DFT results

Task: estimate the revPBE result for monoclinic YScAl2N4 in P2/m, No. 10.
Answer: hole mass (harmonic mean over directions) 0.474 m_e

Q: What does PBEsol give for monoclinic YScGa2O6 in P2_1/c, No. 14 (biaxial ε_∥ = -2%, (001) plane)?
A: The hole mass (harmonic mean over directions) is 1.179 m_e, the energy relative to the unstrained cell is 8.378 meV/atom and the mean in-plane stress, positive in tension is -5.476 GPa.

Task: estimate the PBEsol result for monoclinic Sn3GeSi2N8 in Pm, No. 6 (remark: doubtful).
Answer: hole mass (harmonic mean over directions) 1.572 m_e

Q: What does LAK give for monoclinic Mg3CdZn2O6 in Cm, No. 8 (biaxial ε_∥ = +1%, (001) plane) (remark: doubtful)?
A: The hole mass (harmonic mean over directions) is 1.129 m_e.

Task: estimate the PBEsol result for orthorhombic Zr3GeO8 in Pmmm, No. 47 (remark: doubtful).
Answer: hole mass (harmonic mean over directions) 1.036 m_e

Task: estimate the PBEsol result for orthorhombic Sc3GaAl2N6 in Amm2, No. 38 (biaxial ε_∥ = -1.2%, (100) plane).
Answer: hole mass (harmonic mean over directions) 0.404 m_e, energy relative to the unstrained cell 4.286 meV/atom and mean in-plane stress, positive in tension -4.770 GPa

Q: What does PBEsol give for rhombohedral LaLuScAlO6 in R3, No. 146?
A: The hole mass (harmonic mean over directions) is 1.349 m_e.

Task: estimate the PBEsol result for monoclinic ordered Ga0.5Al0.5N in Cm, No. 8.
Answer: hole mass (harmonic mean over directions) 0.574 m_e

Q: What does r²SCAN give for monoclinic InGaAl2O6 in Cm, No. 8 (remark: doubtful)?
A: The hole mass (harmonic mean over directions) is 4.255 m_e.

Q: What does PBEsol give for cubic LaPb2TaO6 in Fm-3m, No. 225?
A: The hole mass (harmonic mean over directions) is 0.520 m_e.

Task: estimate the PBEsol result for scheelite-type hafnium germanate (external pressure of 10 GPa) (remark: doubtful).
Answer: hole mass (harmonic mean over directions) 3.665 m_e

Task: estimate the GFN1-xTB (tight binding) result for trigonal WMoS2Se2 in P3m1, No. 156 (uniaxial [11-20] strain of +2%, laterally clamped).
Answer: hole mass (harmonic mean over directions) 0.644 m_e, energy relative to the unstrained cell 3.565 meV/atom and uniaxial stress, positive in tension 3.068 GPa

Q: What does SCAN give for Mo4S5Se3 in P3m1 (+1.2% biaxial strain in the (0001) plane)?
A: The hole mass (harmonic mean over directions) is 0.811 m_e.

Q: What does LDA (VWN) give for BN in Fmm2?
A: The hole mass (harmonic mean over directions) is 0.901 m_e.

Q: What does LDA give for monoclinic ordered Sc0.6In0.4N in C2/m, No. 12?
A: The hole mass (harmonic mean over directions) is 0.460 m_e.

Q: What does PBE+D3(BJ) give for Al8Se5S3 in Pm (+1.6% biaxial strain in the (001) plane)?
A: The hole mass (harmonic mean over directions) is 0.474 m_e, the energy relative to the unstrained cell is 4.332 meV/atom and the mean in-plane stress, positive in tension is 1.808 GPa.